{"compound": "reaction Rh(C2H4)2(acac)* → Rh(C2H4)(acac)* + C2H4* on Rh(211) precovered with 4.5 Si per nm²", "system": "1.78 nm² cell, acac: acetylacetonate", "method": "RPBE//rev-vdW-DF2", "activation energy from the adsorbed reactant [eV]": 0.89, "transition-state energy relative to the gas-phase reactant [eV]": 0.98}
{"compound": "reaction Ru(CH2CHCHCH2)(PhEt)* → Ru(cyclo[C(CH2CH2)CHCHCHCHCH])(CH2CHCHCH2)* + H* on Ru(10-15) precovered with 5.9 CO per nm²", "system": "1.69 nm² cell, PhEt: ethylbenzene", "method": "RPBE//rev-vdW-DF2", "remark": "an adsorbed state may be short-lived", "activation energy from the adsorbed reactant [eV]": 1.63}
{"compound": "reaction Ir(Me-amd)(CO)₂* → Ir(CH₃NC(CH₃)NCH₂)(CO)₂* + H* on Ir(111) precovered with 11.2 Al per nm²", "system": "1.61 nm² cell, Me-amd: N,N'-dimethylacetamidinate", "method": "optB88-vdW//rev-vdW-DF2", "remark": "the same calculation in rev-vdW-DF2 missed its lab check on clean surfaces' barriers; the surface itself rearranges; an adsorbed state may be short-lived; the barrier may be far too high, as the path may not begin at the reactant's lowest pose; the search may have missed a lower arrangement of the layer; only an estimate, as no saddle converged", "activation energy from the adsorbed reactant [eV]": 1.42}
{"compound": "SiCl₃N(CH₃)₂* → N(CH₃)₂* + SiCl₃* on Co/Si-terminated CoSi₂(110)", "method": "rev-vdW-DF2", "remark": "this method missed its lab check; DFT didn't follow the whole path", "activation energy from the adsorbed reactant [eV]": 0.56, "transition-state energy relative to the gas-phase reactant [eV]": -0.15}